Q: What does r2SCAN give for the (10-10) surface of ZrNiIr (space group P63/mmc) (no spin)?
A: The work function is 3.28 eV.

Q: What does HSE06 give for Mo2Sr5N7 (space group P-1)?
A: The theoretical band gap is 2.06 eV.

Task: estimate the r2SCAN result for SnHf3N (space group Cmcm).
Answer: bulk modulus 155 GPa

Task: estimate the r2SCAN, from the Fermi surface result for MgSc2N (space group P63/mmc).
Answer: mean plasma frequency 2.62 eV

Task: estimate the Boltzmann equation in r2SCAN+U result for zircon-type ScVO4 (space group I41/amd) (temperature: 300).
Answer: mean lattice thermal conductivity at 300 K by the Boltzmann equation in r2SCAN+U 3.76 W/(m K), lattice thermal conductivity in r2SCAN+U at 300 K in the worst direction 3.55 W/(m K), ratio of the lattice thermal conductivity in r2SCAN+U at 300 K in the best direction to that in the worst 1.09, mean width of the phonons, as a share of their frequency, in r2SCAN+U at 300 K 4.1 % and share of the lattice thermal conductivity that is tunnelling between modes at 300 K by the Boltzmann equation in r2SCAN+U 20.21 %

Q: What does r2SCAN+rVV10 give for CdAlSbS (space group Cc)?
A: The energy of formation is -0.53 eV/atom.

Task: estimate the r2SCAN result for α-Zn2V2O7 (space group C2/c).
Answer: net moment 0.00 μB/atom

Task: estimate the r2SCAN+rVV10 result for the (211) surface of Al4SnSb2Te (space group I-42m).
Answer: surface energy 0.78 J/m2

Task: estimate the r2SCAN+rVV10 result for the (001) surface of perovskite SrHfS3 (space group Pnma).
Answer: surface energy 0.83 J/m2

Task: estimate the r2SCAN result for Nb2Co3Ga (space group P63/mmc).
Answer: bulk modulus 188 GPa

Task: estimate the HSE06 result for Hg3SeS2 (space group Cc).
Answer: energy of formation -0.27 eV/atom

Task: estimate the Boltzmann equation in r2SCAN+U+rVV10 result for O1-CoO2 (space group P-3m1) (remark: without scattering by spins).
Answer: lattice thermal conductivity in its worst direction at 300 K by the Boltzmann equation in r2SCAN+U 5.88 W/(m K), ratio of the best direction's lattice thermal conductivity to the worst's at 300 K by the Boltzmann equation in r2SCAN+U 40.16 and mean lattice thermal conductivity in r2SCAN+U with dispersion forces at 300 K 159.30 W/(m K)